DFT results

When a Zn atom (bonded to 4 O; 2.74 Å from the defect) at interstitial H (charge -1; as a hydroxyl; nearest metals Zn at 2.3 Å, In at 2.5 Å, Zn at 2.5 Å, Zn at 2.7 Å and In at 3.0 Å) in amorphous In-Zn oxide (In:Zn = 1:1) is calculated with HSE06 on r2SCAN geometries (remark: such values missed their lab check; a learned potential made the glass; it may ionize in a larger cell; metals trap two of the electrons, and in HSE06 such forms are almost never as stable as charge +1; includes a lasting rearrangement of the glass), the ⁶⁷Zn NQCC (C_Q) is 29.1 MHz. When an O atom (bonded to 2 In and 1 Zn; 2.92 Å from the defect) at an O vacancy holding one H (charge -1; as H on metal; the missing O was bonded to 3 In and 1 Zn; nearest metals Zn at 1.8 Å, In at 1.9 Å, Zn at 2.0 Å, In at 2.8 Å and In at 3.7 Å) in amorphous In-Zn mixed oxide with a molar In-to-Zn ratio of 1:3 is calculated with LAK on r2SCAN geometries (remark: such values missed their lab check; a learned potential made the glass; it may ionize in a larger cell; metals trap two of the electrons, and in HSE06 such forms are almost never as stable as charge +1; includes a lasting rearrangement of the glass), the ¹⁷O quadrupole coupling constant (C_Q) is 3.98 MHz. When vacancy-mediated migration of K in cubic Al1 Os1 (Pm-3m) (on the Os sublattice, in a pair with one Os vacancy) is calculated with PBEsol on r2SCAN geometries (remark: not checked against measurements), the solute–vacancy binding energy (positive = attractive) is 0.70 eV. We ran hybrid DFT (HSE06) on a near-interfacial S atom occupying one C site in a stack of SiO2 on the polar planes of 4H-SiC (in 4H-SiC at a depth of 1.2 Å from its Si-face (0001) interface with SiO2 (no. 1), 4 Si in the site's first shell) (remark: one site in one model; a metastable level; this method missed its lab check; includes rebonding) and found that its E_vert(0 → +1) − EV in 4H-SiC is 1.62 eV, its reorganization energy in the final charge state, q = 0 → +1 is 0.93 eV and its total mass-weighted displacement, +1/0 is 2.4 amu^½ Å. We ran RPBE on rescaled rev-vdW-DF2 geometries on outward diffusion of F at the Ni/Si-terminated NiSi(010) surface (axes b < a < c, the most weakly bound atom of an adsorbed layer of 5.2 F atoms/nm² (3 per cell), with the others left on the surface, from its most stable site up to 2.15 Å deep to that on the surface) (remark: not checked against measurements; a host atom moved far off its site; metastable, as a structure with a displaced host atom lies lower; the saddle leads to a state with a displaced host atom; not the effective barrier, as the route passes a lower minimum that would trap the atom) and found that its ETS − EIS without zero-point energy is 0.11 eV. We ran r2SCAN+rVV10 on the reaction Co* + 2 Cl* + 2 HCOOH(g) → Co(HCOO)2(g) + 2 HCl(g) at the added Co atom (originally bonded to 4 Cl) on CoCl2(10-14) with one added CoCl2 unit (1.49 nm² cell) (remark: this method missed its lab check on which materials etch) and found that its energy change of the overall reaction per etched atom is 1.78 eV. We ran HSE06+D3(BJ) on an O vacancy with 2 N in place of 2 O beside it near the interface of amorphous HfO2 on monolayer WS2 (d_int = 1.1 Å (in a-HfO2, from interface #1)) (remark: one site in one model; shallow levels aren't counted; involves a charge at which two N have bonded as N2 or its anion; the defect moves or rebonds away from this site; includes a wider rearrangement of the stack) and found that its most stable charge state for EF at the valence band maximum of monolayer WS2 is 6 e and its equilibrium charge state (EF at the 1L-WS2 CBM) is 0.00 e. We ran DFT (r2SCAN) on B on Ga's site next to Li on Ga's site in wurtzite GaN (P63mc) (charge -2, C1 symmetry, local vibrational mode: the 4th highest of 8 found about its light atoms, mostly of atoms other than the defect's B, in a phonon gap) (remark: its lab check passed, but had no case like this; further local modes may be missing) and found that its ω_harm is 498 cm-1 and its harmonic local-mode frequency with boron-10 substituted for the defect's boron-11 atom is 500 cm-1.